With r2SCAN meta-GGA, we obtain for ZrMnSi (P4/nmm) a shear modulus of 91 GPa and a Young's modulus of 221 GPa.
With r2SCAN+rVV10, we obtain for Mg4W3Mo2N10H2 (P6_3/mmc) a shear modulus of 145 GPa and a Young's modulus of 343 GPa.
With r2SCAN meta-GGA, we obtain for Pd22Se3 (C222) a shear modulus of 27 GPa and a Young's modulus of 74 GPa.
With r2SCAN+rVV10, we obtain for Ga3AsS3 (Pmn2_1) a shear modulus of 33 GPa and a Young's modulus of 81 GPa.
Calculations on RbFe(CO3)2 (R3) with r2SCAN+U+rVV10 yield a shear modulus of 22 GPa and a Young's modulus of 57 GPa.
With r2SCAN meta-GGA, we obtain for TbNiZn (Pnma) a shear modulus of 29 GPa and a Young's modulus of 78 GPa.
With r2SCAN+rVV10, we obtain for Zr2TiTe2 (I4/mmm) a shear modulus of 32 GPa and a Young's modulus of 80 GPa.
With r2SCAN meta-GGA, we obtain for MgAl2O4 (R-3m) a shear modulus of 64 GPa and a Young's modulus of 157 GPa. As measured, MgAl2O4 (Fd-3m) has a shear modulus of 108 GPa. As measured, MgAl2O4 (spinel, Fd-3m) has a Young's modulus of 275 GPa.